Simulation summary

a B19 PtV(001) slab (19.0 Å film) was studied in PBEsol, where its work function equals 5.1 eV. In6As5Sb [P-1] was studied in PBEsol, where its D(E) averaged from about 0.4 eV below to about 0.4 eV above EF equals 0.474 states/eV per atom. Within r²SCAN, the (010) surface of HfZrGe2 [Pmc21] (16.0 Å film) is found to have a surface energy of 2.2 J m⁻². Within LDA, Hf7SrC8 [P4/mmm, #123] (far pair) is found to have a D(E) averaged from about 0.4 eV below to about 0.4 eV above EF of 0.288 states/eV per atom. Within HSE06, molybdenum incorporated on the indium sublattice (6-fold site) in In3Se4 [R-3m, #166] (1 in 12) (remark: doubtful: it includes the strain energy of another functional's geometry) is found to have a ΔE_sub of 0.9 eV. Ga25In2Hf9 [Imm2, #44] (middle pair) was studied in MACE-MPA-0 (machine-learned potential), where its pair binding energy (negative = bound) equals -0.056 eV. Within HSE06, the (11-20) surface of Bi2Sb2Te3 [R-3m] (8.7 Å film) is found to have a calculated E_gap of 0.4 eV. Within HSE06, TaVCuPtPd12 [Immm] is found to have a D(E) averaged from about 0.4 eV below to about 0.4 eV above EF of 0.451 states/eV per atom and an alloy formation enthalpy from the I4/mmm parent compounds V2CuPtPd12 and Ta2CuPtPd12 of -0.610 meV per atom. Within HSE06, the (11-20) surface of BaRhO6I [P312] (5.2 Å film) is found to have a calculated lowest direct band-gap energy E_dir of 2.514 eV. GaHfSc2 [P4/mmm, #123] was studied in r²SCAN, where its D(E) averaged from about 0.2 eV below to about 0.2 eV above EF equals 0.877 states/eV per atom. a V5Ti(110) slab [C2/m, #12] (3.6 Å film) was studied in HSE06, where its D(E) averaged from about 0.2 eV below to about 0.2 eV above EF equals 0.932 states/eV per atom. ordered Ba0.5Sr0.5Ge [Pmc2_1, #26] was studied in rev-vdW-DF2, where its D(E) averaged from about 0.4 eV below to about 0.4 eV above EF equals 0.468 states/eV per atom. a RuBe2(10-10) slab [P6_3/mmc, #194] (3.7 Å film) was studied in PBEsol, where its D(E) averaged from about 0.2 eV below to about 0.2 eV above EF equals 0.666 states/eV per atom. A (010)-oriented slab of SnPbCa2O6 (about 12 Å thick (on the ordered crystal's own axes), with Se for the outermost O) was studied in rMS-RPBEl, where its calculated E_gap equals 1.1 eV. Aluminum incorporated on the gallium sublattice in Ga2Ti6P [P-62m, #189] (1 in 6) was studied in vdW-DF3-opt2, where its ΔE_sub equals 0.5 eV. Within BEEF-vdW, Zr3Hf4CN6 [Cm, #8] is found to have a D(E) averaged from about 0.4 eV below to about 0.4 eV above EF of 0.309 states/eV per atom. Ga2Ag2Te3Se [Fmm2, #42] was studied in r²SCAN, where its E_f equals -0.4 eV atom⁻¹. an InAg2Sr2(100) slab [C2/c, #15] (10.3 Å film) was studied in MS-B86bl, where its work function equals 2.3 eV. Within HSE06, a neutral Hf vacancy (site 1 of 2) in Hf3GeO8 [P2/m] (24-atom cell) is found to have an average outward displacement of the defect's nearest neighbors of 0.150 Å and a maximum atomic displacement in the host lattice of 0.369 Å. Zr2SrBaO6 [Imm2, #44] was studied in r2SCAN+rVV10 (remark: doubtful: it includes the strain energy of another functional's geometry), where its E_f equals -3.7 eV atom⁻¹. Within LDA, ordered Rb0.5K0.5N3 [I422, #97] is found to have an incompressibility of 34 GPa. Within HSE06, a neutral palladium vacancy defect (next to 12 Pd) in Pd7Co [Fm-3m, #225] (32-atom cell) is found to have a D(E) averaged from about 0.4 eV below to about 0.4 eV above EF of 0.500 states/eV per atom, a spin polarization near the Fermi level of -65.65 %, a total spin magnetic moment of the cell of 20.24 μ_B and a maximum spin magnetic moment on a single atom of 2.638 μ_B. Within r²SCAN, a neutral nickel vacancy defect in Ni4PdTi [F-43m, #216] (24-atom cell) is found to have a D(E) averaged from about 0.4 eV below to about 0.4 eV above EF of 0.941 states/eV per atom, a spin polarization near the Fermi level of -34.37 %, a total spin magnetic moment of the cell of 4.822 μ_B and a maximum spin magnetic moment on a single atom of 0.496 μ_B. Within r2SCAN+rVV10, a neutral fluorine vacancy defect (next to 2 Mg) in AlMgNa2F7 [Imma, #74] (44-atom cell) is found to have a calculated largest energy gap near the Fermi level of 5.697 eV and a calculated energy separation between the highest filled and lowest empty states of 1.053 eV.